Calculated properties

Ca3YTi4O12 [Pm] / DFT (r2SCAN) / total magnetic moment per atom: 0.0 Bohr magnetons per atom
PuH2Br [R-3m] / r²SCAN+rVV10 / total magnetic moment per atom: 0.0 Bohr magnetons per atom
CuTa2O6 [P42/mnm] / DFT (r2SCAN) / total magnetic moment per atom: 0.1 Bohr magnetons per atom
La2CoC [Immm] / r²SCAN+rVV10 / total magnetic moment per atom: 0.0 Bohr magnetons per atom